The (11-20) face of BaLaZn2Si2 in P-3m1 (film thickness 8.5 Å) was studied in r2SCAN, where its E_vac − EF equals 2.98 eV.
Within PBEsol, the (110) face of Hf2CN in P4/nmm (film thickness 4.6 Å) is found to have an E_vac − EF of 2.63 eV.
The (001) face of TaGe in P213 (film thickness 10.2 Å) was studied in HSE12, where its E_vac − EF equals 4.19 eV.
Within HSE06, the (101) face of Nb8Au in I4/mmm (film thickness 9.5 Å) is found to have an E_vac − EF of 3.59 eV.
The (001) face of BaCuGa2 in Cmcm (film thickness 10.6 Å) was studied in PBEsol, where its E_vac − EF equals 3.56 eV.
The (0001) face of Ga2PAs in R-3m (film thickness 13.0 Å) was studied in MS-B86bl, where its E_vac − EF equals 3.97 eV.
Within SCAN+rVV10, a (100) film of Ca3Mg2Al7 (~14 Å thick, indexed on the ordered crystal's axes, outermost Al replaced by Sn) (remark: doubtful: a label or description may not fit the structure that was computed) is found to have an E_vac − EF of 3.49 eV.
Within optB86b-vdW, the (110) face of rocksalt ZrN (film thickness 9.7 Å) is found to have an E_vac − EF of 3.05 eV. Measurements on ZrN (Fm-3m) find a work function of 3.9 eV.